Computed values

Calculations on BaZn$_2$Si (barium zinc silicide) (P6$_3$/mmc, #194) with DFT (LDA) yield an electronic DOS in a window of about ±0.2 eV centered on the Fermi energy of 0.604 states/eV per atom. Calculations on Sr2Au3ZnGa4 (P-4m2) with DFT (LDA) yield an electronic DOS in a window of about ±0.2 eV centered on the Fermi energy of 0.444 states/eV per atom.